Mg2Sc2RhAg3 in I4/mmm was studied in DFT (LDA), where its formation energy per atom equals -0.4 eV per atom.
Within PET-MAD-S 1.6 (machine-learned potential), V4AgAuS8 in Cm is found to have a formation energy per atom of -0.9 eV per atom.
IrPt8 in I4/mmm was studied in hybrid DFT (HSE06) (remark: doubtful: it includes the strain energy of another functional's geometry), where its formation energy per atom equals 0.0 eV per atom.
ordered Cs0.4Li0.6I in C2/m was studied in hybrid DFT (HSE06), where its formation energy per atom equals -1.6 eV per atom.
LiAg3Cl4 in I-42m was studied in PET-OMAD-S (machine-learned potential), where its formation energy per atom equals -0.8 eV per atom.
Within r2SCAN+D3(BJ)-ATM, hexagonal perovskite Ba5Nb4O15 is found to have a formation energy per atom of -3.2 eV per atom.
MoNi9Al2 in P4/mmm was studied in DFT-PBEsol, where its formation energy per atom equals -0.4 eV per atom.
ordered Sn0.2Ge0.4Si0.4 in P1 was studied in PET-OMat-S (machine-learned potential), where its formation energy per atom equals 0.1 eV per atom.
Li6Ce2BiAs3 in Cm was studied in DFT (r2SCAN) (remark: doubtful: it includes the strain energy of another functional's geometry), where its formation energy per atom equals -1.0 eV per atom.
Within BEEF-vdW, Ti3Co2Si3 in Cmcm (remark: doubtful: it includes the strain energy of another functional's geometry) is found to have a formation energy per atom of -0.7 eV per atom.
Within PET-OMAD-S+D3(BJ) (machine-learned potential), BeCd4SSe4 in R3m is found to have a formation energy per atom of -0.5 eV per atom.
Within r2SCAN+SOC, PdAuAg4 in C2/m (remark: doubtful: it includes the strain energy of another functional's geometry) is found to have a formation energy per atom of -0.1 eV per atom.